| compound | symmetry | system | expt. | functional | remark | result |
|---|---|---|---|---|---|---|
| ZrWMo2Si4 | Pmm2 | Sc substituting for W, 1 in 4 | - | r²SCAN+SOC | doubtful: it includes the strain energy of another functional's geometry | energy of substitution -1.30 eV |
| monoclinic HfO2 | P21/c | La substituting for Hf, 1 in 8 | undoped HfO2 (monoclinic, P21/c): band gap 5.7 eV | DFT-r2SCAN | - | calculated largest gap near EF 4.470 eV; calculated ε(lowest unoccupied) − ε(highest occupied) 0.060 eV |
| Ru4Te5Se3 | R3 | - | - | DFT-PBEsol | - | transverse acoustic velocity vT in polycrystalline form 3.143 km/s; ΘD (elastic) 382.3 K |
| ZrO2 | P42/nmc | (100) surface, 3.6 Å film | - | RPBE | - | valence band maximum below the vacuum level 6.13 eV |